DFT results

Compound  Space group  System  Theory  Remark  Result
α-cristobalite SiO2(101) with 4.9 single silanols per nm²  -  band of the Si-O stretch of OH bonded to Si (mixed with the bend of OH bonded to Si; motion of the slab's own bonds; the lower in wavenumber of 2 such; one mode per cell) at the reacting site after the step O-H* + MoOCl4 → O-MoOCl3* + HCl, 1.6 nm² cell  rev-vdW-DF2  not checked against measurements; the product may have lower forms; less sure, as it couples to atoms that were held  infrared intensity (per cell, field normal to the surface) 18 km/mol
ZnInGaO4  R3m  Ir on In's site  DD-RSH-CAM  spin-orbit coupling matters here, and is left out; less sure for a partly filled d or f shell; the host's gap may be too wide  transition level above valence band (+2/+1) 1.77 eV; transition level below conduction band (+2/+1) 2.70 eV; transition level above valence band (+1/0) 2.88 eV; transition level below conduction band (+1/0) 1.58 eV
Si-I  -  Sn-vacancy complex (V(Si)–Sn(Si)), charge -1, spin 1/2, about C2h symmetry, nucleus: Si with 4 Si at 2.35 to 2.36 Å, 3.89 Å from the atom with the most spin, mean of 4 alike  HSE06  sensitive to the k-mesh; the isotropic part lacks core polarization  isotropic ²⁹Si hyperfine coupling a -9.12 MHz; axial ²⁹Si hyperfine coupling b (A∥ = a + 2b) -2.24 MHz
clean ruthenium (0001) surface  -  reaction SiMe2(NMe2)2 → C6H17N2Si* + H* (by C-H scission; SiMe2(NMe2)2 = bis(dimethylamino)dimethylsilane), surface cell area 1.01 nm²  optB88-vdW//r2SCAN+rVV10  r2SCAN+rVV10 missed its lab check on barriers  activation barrier (from the adsorbed state) 0.39 eV; transition-state energy (relative to the separated reactants) -1.27 eV